Computed values

crystal & case & theory & remark & quadrupole coupling C_Q of ²H [MHz] & field-gradient asymmetry η \\
\hline
InGaZnO$_4$ in the amorphous state & H atom (of a hydroxyl; nearest O at 0.977 and 2.22 Å; its O has In at 2.23 Å (which has 5 O), In at 2.31 Å (6 O), In at 2.34 Å (3 O)) at interstitial H (charge -1; as a hydroxyl; nearest metals In at 2.5 Å, In at 2.5 Å, In at 2.6 Å, Zn at 2.9 Å and Ga at 3.1 Å) & HSE06 on r²SCAN geometries & such values missed their lab check, which had only other elements; a learned potential made the glass; metals trap two of the electrons, and in HSE06 such forms are almost never as stable as charge +1; includes a lasting rearrangement of the glass & 0.268 & 0.00 \\